DFT results

compound  system  functional  remark  quadrupole coupling C_Q of ²H [MHz]  field-gradient asymmetry η
amorphous InGaZnO4 of low density (4.75 g/cm³)  H atom (of a hydroxyl; nearest O at 0.976 and 2.03 Å; its O has Ga at 2.04 Å (which has 5 O), In at 2.26 Å (5 O), In at 2.42 Å (6 O)) at interstitial H (charge +1; as a hydroxyl; nearest metals Ga at 2.5 Å, In at 2.8 Å, In at 2.9 Å, In at 3.0 Å and In at 3.0 Å)  r2SCAN  such values missed their lab check, which had only other elements; a learned potential made the glass; includes a lasting rearrangement of the glass  0.263  0.04